At the rev-vdW-DF2//r²SCAN+rVV10 level, H2 adsorbed on a full inhibitor layer of bis(dimethylamino)dimethylsilane (bound by SiMe2(NMe2)2 + H* → SiC4H12N* + C2H7N; 2.3 per nm²) on hydroxylated m-ZrO2(-111) with 4.5 × 10¹⁴ bridging OH/cm² (1.33 nm² surface unit cell) (remark: r2SCAN+rVV10 missed its lab check on layers' densities and losses) shows a molecular adsorption energy (negative if bound) of -0.08 eV.

According to r²SCAN+rVV10, acetone adsorbed on amorphous Al2O3 surface with an OH density of 7.2 nm⁻² (1.11 nm² surface unit cell) (remark: not checked against measurements; includes a surface proton's move; one patch of a glass that a learned potential made; the slab has a lower form) has a molecular adsorption energy (negative if bound) of -1.18 eV.

At the HSE06-D3(BJ)//r²SCAN+rVV10 level, HfI4 adsorbed on a full inhibitor layer of trimethoxy(propyl)silane (bound by Si(nPr)(OMe)3 + H* → SiC5H13O2* + CH4O; 2.8 per nm²), less one molecule per cell, on amorphous SiO2 with 4.1 OH per nm² (1.45 nm² cell) (remark: not checked against measurements; one patch of a glass that a learned potential made; the slab has a lower form) shows a molecular adsorption energy (negative if bound) of -1.55 eV.

According to r²SCAN+rVV10, MoCl5 adsorbed on a full inhibitor layer of (dimethylamino)trimethylsilane (bound by SiMe3(NMe2) → SiC5H14N* + ½ H2; 2.0 per nm²) on bare W(110) surface (1.48 nm² surface unit cell) (remark: not checked against measurements; the inhibitors move aside, over an unknown barrier) has a molecular adsorption energy (negative if bound) of -5.83 eV.

According to rev-vdW-DF2//r²SCAN+rVV10, HfCl4 adsorbed on a full inhibitor layer of butylamine (bound by BuNH2 → C4H10N* + ½ H2; 6.1 per nm²), less one molecule per cell, on bare Cu(111) surface (1.48 nm² surface unit cell) (remark: not checked against measurements; the adsorbed precursor has a lower state, perhaps behind a barrier) has a molecular adsorption energy (negative if bound) of -0.43 eV.

According to rev-vdW-DF2//r²SCAN+rVV10, H2O adsorbed on a full inhibitor layer of HCOOH (bound by HCOOH + NH2* → CHO2* + NH3; 4.3 per nm²) on a-Si3N4 with an areal density of 4.3 per nm² for NH2 and 4.3 per nm² for NH (1.16 nm² surface unit cell) (remark: r2SCAN+rVV10 missed its lab check on layers' densities and losses; one patch of a glass that a learned potential made; the slab has a lower form) has a molecular adsorption energy (negative if bound) of -0.45 eV.

According to rev-vdW-DF2//r²SCAN+rVV10, (diisopropylamino)silane adsorbed on a full inhibitor layer of aniline (bound by aniline → C6H6N* + ½ H2; 1.9 per nm²), less one molecule per cell, on bare Ru(0001) (1.57 nm² cell) (remark: not checked against measurements) has a molecular adsorption energy (negative if bound) of -3.27 eV.

At the optB88-vdW//r²SCAN+rVV10 level, tetrakis(dimethylamido)hafnium adsorbed on a full inhibitor layer of butylphosphonic acid (bound by BuPO3H2 → PC4H10O3* + ½ H2; 5.6 per nm²) on clean TiN(100) surface (1.78 nm² surface unit cell) (remark: not checked against measurements; its electronic state is in doubt) shows a molecular adsorption energy (negative if bound) of -0.74 eV.